DFT results

We ran HSE on an O vacancy (charge +1; the missing O was bonded to 3 In and 1 Zn; nearest metals In at 1.8 Å, Zn at 1.9 Å, In at 2.5 Å, In at 2.6 Å and Ga at 3.5 Å) in InGaZnO4 with an amorphous structure (remark: not checked against measurements; a learned potential made the glass) and found that its excess energy over the mean of the next higher and next lower charge states (positive means never the ground state) is 0.80 eV.